Calculated properties

Formula  Space group  System  Functional  Density of states within about 0.4 eV of the Fermi level [states/eV per atom]
AgSrSi  I-4m2  V_Sr^0 defect (next to 8 Ag and 4 Si), 30-site supercell  hybrid DFT (HSE06)  0.453
In4Sc4Y5  P-1  -  mBEEF  0.996